Simulation summary

the VP/AlGaN2(0001) contact was studied in r²SCAN with HSE06 band edges (remark: this method failed its lab check), where its electron barrier height equals 2.24 eV and its hole barrier height equals 1.94 eV.
Within r²SCAN+rVV10 with HSE06 band edges, the Ni(111)/rhombohedral trifluoride-type AlF3(01−12) interface is found to have an electron barrier height of 2.25 eV.
a film of La0.8Ta0.2O1.7 on InGaAs2 was studied in r²SCAN (remark: a learned potential made the glass; this method failed its lab check), where its gate dielectric density equals 6.634 g/cc and its electronic contribution to the insulator's dielectric constant equals 4.224.
Ia-3 Sc2O3(100) on Fm-3m CaO(100) was studied in r²SCAN+rVV10 with HSE06 band edges, where its valence band offset Ev(film) − Ev(substrate) equals -0.62 eV and its conduction band offset Ec(film) − Ec(substrate) equals -0.25 eV.
Within r²SCAN, a film of La0.6Mg0.4O1.3 on GaN (remark: a learned potential made the glass) is found to have a gate dielectric density of 5.202 g/cc and an electronic contribution to the insulator's dielectric constant of 3.801.
the In(101)/lithium niobate-type LiTaO3(10−10) interface was studied in r²SCAN+rVV10, where its separation between the metal and substrate slabs equals 2.11 Å.
Pnma GdGaO3(001) on P-3m1 CaMg2Bi2(10-11) was studied in r²SCAN+rVV10 with HSE06 band edges (remark: 4f levels left out), where its valence band offset Ev(film) − Ev(substrate) equals -4.50 eV and its conduction band offset Ec(film) − Ec(substrate) equals 0.75 eV.
the monoclinic Al2Ge2O7(11-1)/cubic PbS(110) heterojunction was studied in r²SCAN+rVV10 with HSE06 band edges, where its valence band offset Ev(film) − Ev(substrate) equals -3.76 eV.
Within r²SCAN, the Er3Si5/Si(001) contact, with interfacial Se is found to have a specific interfacial energy of 0.66 J m⁻².
Within r²SCAN, Cd3Bi on amorphous ZrO2 (remark: a learned potential made the glass; this method failed a lab check: effective work function on HfO₂) is found to have an EWF of 4.029 eV.
Ge incorporated on Ga or In sites at the In0.25Ga0.75As/GaAs(001) heterojunction interface (1.56×10¹⁴ cm⁻²) was studied in HSE, where its segregation energy E_seg from the GaAs interior equals -0.04 eV, its segregation energy E_seg from the In0.25Ga0.75As interior equals 0.03 eV and its partition energy in In0.25Ga0.75As relative to GaAs equals -0.06 eV.
Within r²SCAN, a film of Rh3W on SiO2 (remark: a learned potential made the glass) is found to have an EWF of 4.357 eV, a workfunction of the detached gate metal of 4.540 eV and a rigid work of separation of 0.693 J m⁻².
Within r²SCAN+rVV10 with HSE06 band edges, the cubic ScN(100)/trigonal CaI2(0001) heterojunction is found to have a valence band offset Ev(film) − Ev(substrate) of 2.70 eV and a conduction band offset Ec(film) − Ec(substrate) of -0.65 eV.
a β-AlInxGa1−xO3 (x = 0.25)/β-(InxGa1−x)2O3 (x = 0.125) heterostructure, (010) orientation, at the in-plane lattice constant of β-Ga2O3 was studied in a dielectric-dependent hybrid with spin–orbit coupling (remark: this method failed a lab check: barrier for holes), where its valence band offset Ev(first layer) − Ev(second layer) equals -0.028 eV.
Within r²SCAN, a film of ZrxHf1−xO2 (x = 0.9) on SiGe (remark: a learned potential made the glass; this method failed its lab check) is found to have a gate dielectric density of 5.627 g/cc and an electronic contribution to the insulator's dielectric constant of 4.476.
Fm-3m CoSi2(110) on Fm-3m YSe(100) was studied in r²SCAN+rVV10, where its W_sep equals 1.86 J m⁻², its shortest distance across the interface equals 2.67 Å and its contact potential difference Φ(film) − Φ(substrate) equals 2.26 eV.
tetragonal YB4(110) on top of hexagonal AlN(10-10) was studied in r²SCAN+rVV10 (remark: this method failed a lab check: work of separation), where its W_sep equals 2.43 J m⁻².
Within r²SCAN+rVV10, orthorhombic NiSi(011) on top of orthorhombic RuAs2(010) is found to have a shortest distance across the interface of 2.28 Å and an interfacial dipole energy of -0.09 eV.
Within r²SCAN, the TiRu/Ge(001) contact is found to have a specific interfacial energy of 1.30 J m⁻².
Within r²SCAN+rVV10, the Pb(111)/rutile-type IrO2(110) interface is found to have a separation between the metal and substrate slabs of 1.63 Å.
F_i at the GaAs/Ge(110) heterointerface (1.46×10¹⁴ cm⁻²) was studied in r²SCAN, where its interface segregation energy E_seg with respect to bulk Ge equals -0.31 eV, its segregation energy E_seg from the GaAs interior equals -0.12 eV and its energy to move the dopant from the germanium interior to the GaAs interior equals -0.19 eV.
Cmcm InVO4(011) on Pnnm InS(101) was studied in r²SCAN+rVV10, where its W_sep equals 0.70 J m⁻², its shortest distance across the interface equals 2.26 Å and its interfacial dipole energy equals 0.38 eV.
Within r²SCAN+rVV10 with HSE06 band edges, the orthorhombic TaVO5(100)/orthorhombic AlInN2(110) [wurtzite (10-10)] heterojunction is found to have a valence band offset Ev(film) − Ev(substrate) of -2.60 eV and a conduction band offset Ec(film) − Ec(substrate) of -1.62 eV.
Within r²SCAN+rVV10 with HSE06 band edges, NaTl-type LiGa(111) on SiO2(110) (I-42d) (remark: this method failed a lab check: a barrier's change between two metals on one substrate) is found to have an electron barrier height of 1.48 eV and a hole barrier height of 6.35 eV.